[r²SCAN on r²SCAN+rVV10 geometries] hydrogenated amorphous silicon carbide (a-SiC:H, 42 at.% H, Si40C44H60 cell), reaction Si-H + CH3OH → Si-OCH3 + H2 of one molecule with one Si-H bond, at one 1.49 Å bond picked for a low transition state, with the attacked Si bonded to 1 H and 3 C, and the leaving H to 1 Si (remark: barely checked against measurements; the glass is a bond-switching model; probably about 0.2 eV too low, to judge by coupled cluster on molecules): transition-state energy relative to the gas-phase molecule and pristine glass = 1.48 eV, energy barrier relative to the most stable pre-reaction complex at the bond = 1.53 eV
[r²SCAN on r²SCAN+rVV10 geometries] hydrogenated amorphous silicon, with 10% H (modelled as H12Si108), reaction Si-Si + H2S → Si-SH + H-Si of one molecule with one Si-Si bond, at one 2.45 Å bond picked for a low product, with the attacked Si bonded to 1 H and 3 Si, and the leaving Si to 4 Si at angles of 109°, 119° and 122° to the bond (remark: barely checked against measurements; a learned potential made the glass; other bonds change too; some cells of the glass have a lower form; probably about 0.2 eV too low, to judge by coupled cluster on molecules): transition-state energy relative to the gas-phase molecule and pristine glass = 1.53 eV
[PBE0-D3(BJ) on r²SCAN+rVV10 geometries] amorphous Ta3N5 network, reaction Ta-N + H2S → Ta-SH + H-N of one molecule with one Ta-N bond, lowest found in a search over such bonds (remark: barely checked against measurements; a learned potential made the glass; probably about 0.2 eV too low, to judge by coupled cluster on molecules; the search is unsure in glasses with a metal; the molecule may have easier ways to react; the attacked bond doesn't fully break): transition-state energy relative to the gas-phase molecule and pristine glass = 1.51 eV
[r²SCAN on r²SCAN+rVV10 geometries] amorphous As2Se3 network, reaction As-Se + HF → As-F + H-Se of one molecule with one As-Se bond, at one 2.4 Å bond picked as typical, with the attacked As bonded to 3 Se, and the leaving Se to 2 As at an angle of 100° to the bond (remark: barely checked against measurements; a learned potential made the glass; probably about 0.2 eV too low, to judge by coupled cluster on molecules; the highest of 2 saddles): transition-state energy relative to the gas-phase molecule and pristine glass = 1.19 eV, energy barrier relative to the most stable pre-reaction complex at the bond = 1.45 eV